KAgIn2S4 (space group I-42m) by r2SCAN+rVV10 => formation energy -0.76 eV per atom
AgMgSiTe3 (space group P-31m) by r2SCAN+rVV10 => volume 27.3 Å³ per atom
TaW3Bi (space group P4/nmm) by r2SCAN+rVV10 => bulk modulus 97 GPa
Ag13Cu10Te3I21 (space group Pmm2) by r2SCAN+rVV10 => shear modulus 7 GPa, Young's modulus 20 GPa
half-Heusler FeZrTe by r2SCAN+rVV10 => volume 18.3 Å³ per atom
Co2NiPt3 (space group C2/m) by DFT (r2SCAN) => largest atomic moment 2.19 μB, magnetisation 0.88 T, size of the spin polarisation at Fermi level 50 %, lead of parallel spins over the best other order 18.9 meV per magnetic atom
GdMg11FeSi11O36 (space group P1) by DFT (r2SCAN) => bulk modulus 212 GPa
Ba2WO5 (space group Pnma) by DFT (r2SCAN) => depth of the self-trapped hole's level 2.33 eV, hole self-trapping energy 0.97 eV
HfZnGaAl (space group Pmmm) by RPA on RPBE's orbitals, for r2SCAN's lowest face => surface energy by the RPA 1.57 J/m²
Sr2Sc2GeO3 (space group P4/nmm) by DFT (r2SCAN) => density 4.42 g/cm³, energy above competing phases 166 meV/atom, cohesive energy 5.51 eV/atom, states at Fermi level 0.20 per eV per atom
CuVO3 (space group R3c) by r2SCAN+U => density 5.51 g/cm³, energy above competing phases 74 meV/atom, states at Fermi level 0.15 per eV per atom
Sc4CoIr (space group F-43m) by DFT (r2SCAN) => density 6.39 g/cm³, energy above competing phases 111 meV/atom, cohesive energy 5.11 eV/atom, states at Fermi level 0.86 per eV per atom